Calculated properties

DFT-HSE06 gives Na2SrO2 (11-20) (P-3m1) (film 9.4 angstroms in thickness) an EA of 1.34 eV. PBEsol+D3 predicts that the (100) surface of Cd2OSe (Pnma) (6.0 Å film) has an EA of 4.59 eV. DFT (LDA) predicts that a sheet of CdI2-type CaI2 (P-3m1) (1 layer) has an EA of 3.19 eV. DFT-PBEsol predicts that a (001)-cut slab of LaBiO4 (about 10 Å thick, orientation given in the ordered crystal's axes, with sulfur in place of the outermost oxygen) has an EA of 5.58 eV. HSEsol predicts that the (11-20) surface of Ca3N2 (P-3m1) (11.5 Å film) has an EA of 1.79 eV. DFT (LDA) predicts that CaCu2GeSe4 (100) (I-42m) (film 6.1 angstroms in thickness) has an EA of 3.76 eV. DFT-HSE06 predicts that SnGe3Se3Te (11-20) (R3m) (film 8.1 angstroms in thickness) has an EA of 3.91 eV. DFT-PBEsol gives CaPtH4 (110) (Immm) (film 12.0 angstroms in thickness) an EA of 3.95 eV. TPSS gives Ba2SH2 (11-20) (P-3m1) (film 8.9 angstroms in thickness) an EA of 1.19 eV. PBEsol+D3 gives Cd2HgSSe2 (100) (I-4m2) (film 4.3 angstroms in thickness) an EA of 3.85 eV. MS0 predicts that the (100) surface of Cs2CuAuCl6 (I4/mmm) (14.2 Å film) has an EA of 4.76 eV. DFT-PBEsol gives ZrGeO4 (010) (P21/c) (film 7.0 angstroms in thickness) an EA of 4.66 eV. DFT-PBEsol gives the (100) surface of Sr4CaS5 (I4/mmm) (4.2 Å film) an EA of 1.91 eV. vdW-DF-cx predicts that a two-dimensional (2D) nanosheet of InGaSe2 (P3m1) (number of layers: 3) (remark: doubtful) has an EA of 4.60 eV. r²SCAN+rVV10 predicts that a two-dimensional (2D) nanosheet of Hf3Zr2S5Se5 (Cm) (1 layer thick) has an EA of 5.12 eV. DFT-r2SCAN gives BiAlO3 (001) (Pcca) (film 9.8 angstroms in thickness) an EA of 3.41 eV. DFT-r2SCAN predicts that a sheet of SnSeS has an EA of 5.29 eV. DFT-HSE06 gives MgCd3S3Se (010) (Cm) (film 6.2 angstroms in thickness) an EA of 3.56 eV. HSE06+D3 predicts that a sheet of SiSbTe3 (R-3) (2 layers) has an EA of 3.80 eV. SOGGA predicts that Mg2CdHgTe4 (11-20) (P3m1) (film 9.2 angstroms in thickness) has an EA of 3.79 eV. DFT-PBEsol gives the (100) surface of KNa2VO4 (I-42m) (5.7 Å film) an EA of 2.18 eV. DFT-HSE06 gives a (100)-cut slab of Rb2NiSb2 (film thickness ~7 Å, plane indexed on the ordered lattice) an EA of 1.70 eV. TASK gives I substituting for Br in a sheet of C3NH5Br (16.7% I) (remark: doubtful) an EA of 2.52 eV. DFT-PBEsol predicts that Hf2TiO6 (001) (P42/mnm) (film 18.7 angstroms in thickness) has an EA of 2.17 eV.